First-principles data

rigid-ion Morse (force field) run on tetragonal strontium magnesium oxide (SrMgO₂) (P4/mmm) (remark: doubtful: the cell and its end members may not have kept one structure) finished: energy of mixing ΔE_mix (reference states: SrO and MgO, both in space group Fm3̄m) = 349.5 meV/atom
LDA run on SrMg3O4 (Pm-3m) (remark: doubtful: the cell and its end members may not have kept one structure) finished: energy of mixing ΔE_mix (reference states: SrO and MgO, both in space group Fm3̄m) = 357.2 meV/atom